DFT results

adsorbed SO₂ on bare Rh(111), adsorbed without dissociation, 1.01/nm² by vdW-DF2 → shortest bond from adsorbate S to surface Rh 2.33 Å